{"compound": "PH* → H* + P* on tetragonal MoSi2(110) (Mo/Si-terminated)", "method": "harmonic transition-state theory on optB88-vdW//rev-vdW-DF2", "remark": "the same calculation in rev-vdW-DF2 missed its lab check on barriers; the saddle is mainly another motion than the bond's breaking", "log₁₀ of the forward rate constant k_f (s⁻¹) at 200 °C": 11.1, "log₁₀ of the forward rate constant k_f (s⁻¹) at 300 °C": 11.4, "log₁₀ of the forward rate constant k_f (s⁻¹) at 400 °C": 11.7, "log10 of the reverse rate constant in s⁻¹ at 300 °C, per site at unit coverages": 4.3}
{"compound": "O2 Ru1", "space_group": "P42/mnm, #136", "system": "carbon trapped by the ruthenium vacancy", "method": "PBEsol on rescaled r²SCAN geometries", "remark": "not checked against measurements; run without spin, though r2SCAN would give the crystal moments", "log₁₀ c_v for 50% C trapping at 100 °C (c_v in vacancies per host atom)": -55.4, "log₁₀ c_v for 50% C trapping at 400 °C (c_v in vacancies per host atom)": -30.8, "log₁₀ c_v for 50% C trapping at 800 °C (c_v in vacancies per host atom)": -19.4}
{"compound": "the reaction Ru(CH2CHCHCH2)(PhEt)* → Ru(cyclo[C(CH2CH2)CHCHCHCHCH])(CH2CHCHCH2)* + H* on Ru(10-15) precovered with 5.9 CO per nm²", "system": "1.69 nm² cell, PhEt: ethylbenzene", "method": "rev-vdW-DF2", "remark": "this method missed its lab check on clean surfaces' barriers", "E_TS(covered) − E_TS(clean), both relative to the gas phase [eV]": 0.90}
{"compound": "Ni(CO)4(ads) on (Al,Ni)-terminated NiAl(110) with CO(ads) already present at 4.3 nm⁻²", "system": "simulation cell of 0.94 nm² in the surface plane", "method": "rev-vdW-DF2", "remark": "this method missed its lab check on clean surfaces; an adsorbed state may be short-lived; it may split as it lands", "E_ad (negative = bound) [eV]": -1.40, "shift in adsorption energy vs. the clean surface (positive if weaker) [eV]": 0.32}
{"compound": "MgZnO2", "space_group": "Pmc21", "system": "S on O's site, an ordered alloy, on the 2a site with 2 Mg + 2 Zn neighbours at a mean 1.98 Å", "method": "r²SCAN", "remark": "this charge state isn't settled", "nearest-neighbor S-O distance (charge state +3) [Å]": 1.65, "sulfur displacement from the lattice site in the +3 charge state [Å]": 0.46}
{"compound": "N-decorated V_O near the interface between Al2O3 and Al0.25Ga0.75N(0001)", "system": "amorphous Al2O3 on Al0.25Ga0.75N(0001) (Ga face), interface no. 1, 0.8 Å from the interface into the Al2O3", "method": "HISS", "remark": "one site in one model; a nearby site is lower; a lower state of another sort isn't counted; a lower structure may be missing; not checked against measurements", "ΔE(passivation) with N2 molecules as the source or sink of atoms, for ε_F at midgap in Al0.25Ga0.75N (negative values exothermic) [eV]": 0.63, "passivation energy ΔE_pass with NH3 as precursor and 3/2 H2 as by-product (negative = exothermic), E_F at midgap of Al0.25Ga0.75N [eV]": 1.86}
{"compound": "single V atom adsorbed on Pd(100)", "method": "transition-state theory on RPBE with PBEsol's prefactor", "remark": "the same calculation in r2SCAN+rVV10 missed its lab check on barriers; the adatom is metastable, as it's lower once it enters or rearranges the surface; the program warned about an electronic state; the slab's magnetism may be an artefact", "hopping rate per path in the easiest direction at 25 °C [s⁻¹]": 7.3e-11, "hopping rate per path in the easiest direction at 100 °C [s⁻¹]": 3e-06, "hopping rate per path in the easiest direction at 250 °C [s⁻¹]": 0.54, "hopping rate per path in the easiest direction at 400 °C [s⁻¹]": 440}
{"compound": "initially bare rutile SnO2(110), after adsorbing 7.0 HF per nm²", "system": "1.29 nm² cell", "method": "RPBE//r²SCAN+rVV10", "remark": "sensitive to the slab's thickness", "shift of the vacuum level from the unmodified surface, relative to the potential deep in the slab [eV]": 0.55}
{"compound": "the product complex of the gas-phase protolysis Co(EtCp)2 + HI → Co(EtCp)I + EtCpH", "system": "doublet; EtCpH: 1-ethylcyclopentadiene", "method": "PW6B95-D3(BJ)//ωB97X-D3(BJ)", "remark": "not checked against measurements", "enthalpy minus the summed enthalpies of the isolated reactants, all at 298 K [kJ mol⁻¹]": -46.3}
{"compound": "Ag substituted at the Ni position in non-crystalline Ni50Ta50", "system": "mean value over the sites sampled", "method": "PBEsol on r²SCAN geometries", "remark": "not checked against measurements; a learned potential made the glass; only 2 sites gave a value; sites were chosen for an easy hop of the host's atom", "binding energy of the solute–V_Ni pair at neighbouring sites (positive = bound) [eV]": 0.22, "E_m (hop into adjacent Ni vacancy) [eV]": 1.45}
{"compound": "the reaction Ir(EtCp)(cod)* → Ir(cod)* + (EtCp)* on Ir(211) precovered with 7.7 CO per nm²", "system": "1.82 nm² cell, cod: 1,5-cyclooctadiene", "method": "r²SCAN+rVV10//rev-vdW-DF2", "remark": "the same calculation in rev-vdW-DF2 missed its lab check on clean surfaces' barriers; any barrier to entering the layer is left out; DFT didn't follow the whole path", "apparent activation energy relative to the gas-phase reactant [eV]": -1.41}
{"compound": "Ga2O3 (amorphous)", "system": "O atom (bonded to 3 Ga at 1.79 to 1.92 Å), pristine structure from quench run 5", "method": "LAK on r²SCAN geometries", "remark": "such values missed their lab check; a learned potential made the glass", "¹⁷O quadrupole coupling constant (C_Q) [MHz]": 4.26}
{"compound": "Pd substituted at the Mo position in non-crystalline MoN", "system": "mean value over the sites sampled", "method": "RPBE on r²SCAN geometries", "remark": "not checked against measurements; a learned potential made the glass; only 1 site gave a value; sites were chosen for an easy hop of the host's atom", "binding energy of the solute–V_Mo pair at neighbouring sites (positive = bound) [eV]": 0.56, "Q − Q_self for the vacancy hop, with Mo as the self-diffusing atom (barrier difference less binding) [eV]": -1.25}
{"compound": "HI adsorbed on Al/Rh-terminated RhAl(110) precovered with 4.9 I per nm²", "system": "1.01 nm² cell", "method": "r²SCAN+rVV10//rev-vdW-DF2", "remark": "the same calculation in rev-vdW-DF2 missed its lab check on clean surfaces; an adsorbed state may be short-lived", "E_ad (negative = bound) [eV]": -0.35}
{"compound": "zinc-blende InP", "space_group": "F-43m", "system": "Pd migration by the interstitial mechanism, path: the lowest for long-range travel, charge 0", "method": "HSE06", "E_mig [eV]": 0.59}
{"compound": "amorphous Ga-Zn oxide (Ga:Zn = 2:1)", "system": "Ga atom (neighbours O at 1.90, 1.91 and 1.97 Å; nearest metal Zn at 2.87 Å; 4.04 Å from the defect) with the most spin in its sphere at an O vacancy holding one H (charge 0; as H on metal; the missing O was bonded to 2 Ga and 1 Zn; nearest metals Ga at 1.8 Å, Ga at 1.8 Å, Zn at 2.2 Å, Ga at 3.0 Å and Zn at 3.1 Å)", "method": "r²SCAN", "remark": "a learned potential made the glass; this form is never the stable one in HSE06", "s-orbital spin population in the atom's PAW sphere [electrons]": 0.206, "atomic p spin population (PAW sphere) [electrons]": 0.128, "local d spin magnetization in the PAW sphere [electrons]": -0.004}
{"compound": "a bilayer of GaSe-type In2SeTe (Se-In-In-Te from the bottom) in AbbA BccB stacking", "system": "sites lettered from the bottom, anions in capitals", "method": "r²SCAN+rVV10", "remark": "not checked against measurements", "electrostatic potential of the top vacuum region relative to the bottom one [mV]": 496.5, "transferred electron density Δn (bottom layer → top layer) [×10¹² cm⁻²]": 2.56}
{"compound": "SiMe3(NMe2) adsorbed on bare amorphous Al2O3", "system": "coverage 0.90 per nm², reacted: split into SiC4H12N (on Al and O) and CH3 (on Al), 1 Si-C bond opened", "method": "RPBE-D3//r²SCAN+rVV10", "remark": "not checked against measurements; one small patch, and a learned potential made the glass; other products may be lower", "energy change on reactive adsorption of the gas-phase molecule (negative if exothermic) [eV]": -2.29}
{"compound": "wurtzite GaN", "space_group": "P63mc, #186", "system": "substitutional Mg impurity at the Ga site paired with a substitutional S impurity at the N site, charge 0, atom: S with 3 Ga at 2.23 to 2.24 Å and 1 Mg at 2.36 Å, part of the defect", "method": "PBEsol ΔSCF on r²SCAN geometries", "remark": "such values missed their lab check, which had only other elements", "ΔE_B(S 2p) relative to S_N (q = +1) [eV]": -0.71}
{"compound": "crystalline InAlP2 (P-4m2) with 6.8×10²⁰ cm⁻³ of C impurities at 6.25% In-site occupancy", "system": "ordered (non-random) alloy, ordered array of neutral dopants, undoped-host r2SCAN cell, site point group Cs, SOC off", "method": "r²SCAN", "remark": "not checked against measurements; another form is close in energy, and other methods may prefer it", "theoretical Ē_IB,maj − E_VBM of the lowest in-gap impurity band [eV]": 0.36, "theoretical minimum energy of the lowest spin-majority impurity band in the band gap, measured from the valence band maximum [eV]": 0.25, "theoretical E_top − E_VBM of the lowest majority-spin in-gap impurity band [eV]": 0.41, "filling fraction of the lowest in-gap impurity band in the majority spin channel [%]": 100, "fraction on C of the lowest majority-spin impurity band in the gap [%]": 30, "C-neighbor weight of the lowest impurity band in the majority-spin gap [%]": 30}
{"compound": "Al1 Sb1", "space_group": "F-43m, #216", "system": "Al recoil, struck atom bonded to 4 Sb, 11.9 eV transferred, single event, 144 atoms per cell, 0 K, initial momentum ~3° off [110] and 38° off the direction to a bonded atom, Al lying 4.4 Å downrange at a lateral offset of 0.2 Å", "method": "r²SCAN molecular dynamics", "number of aluminum vacancies remaining": 0.00, "number of antimony vacancies remaining": 0.00, "residual misplaced atom count (interstitial, shifted or anti-site)": 2, "N_repl (same-species replacements)": 1, "final PKA displacement [Å]": 4.3}
{"compound": "h-BN", "space_group": "P63/mmc", "system": "O on N's site, net spin 0 μB at charge +1 and 1 μB at charge 0", "method": "r²SCAN", "remark": "such values missed their lab check", "Franck–Condon shift d_FC in charge state +1, from the geometry of charge state 0 [eV]": 1.52, "dimensionless Huang–Rhys coupling constant S for the defect relaxing in charge state +1 from its charge 0 geometry": 28, "effective harmonic phonon energy of the q = +1 potential energy curve in the +1/0 configuration coordinate diagram [meV]": 51, "effective harmonic phonon energy of the q = 0 potential energy curve in the +1/0 configuration coordinate diagram [meV]": 47, "photoluminescence linewidth at 0 K for recombination of a valence-band hole with the defect in charge state 0 [eV]": 0.75}
{"compound": "amorphous multicomponent oxide with In, Ga and Zn cations in a mole ratio of 1:2:1", "system": "Ga atom (with a share of the trapped electrons; neighbours O at 1.85, 1.88 and 1.89 Å; nearest metal Ga at 2.47 Å; 1.59 Å from the defect) at an O vacancy (charge 0; the missing O was bonded to 1 In and 2 Ga; nearest metals Ga at 1.6 Å, Ga at 1.6 Å, In at 2.9 Å, Ga at 3.1 Å and Zn at 3.1 Å)", "method": "HSE06 on r²SCAN geometries", "remark": "such values missed their lab check; a learned potential made the glass", "⁷¹Ga quadrupole coupling C_Q (eQV_zz/h) [MHz]": -16.2, "quadrupole asymmetry parameter η": 0.19}
{"compound": "Si-I", "system": "substitutional Bi atom, charge 0, spin 1/2, about Td symmetry, nucleus: Bi with 4 Si at 2.63 Å, part of the defect, 2.63 Å from the atom with the most spin", "method": "PBEsol on HSE06 geometries", "remark": "the cell is far too small for this state", "spin-up minus spin-down electron count in the atom's Voronoi cell [electrons]": 0.014}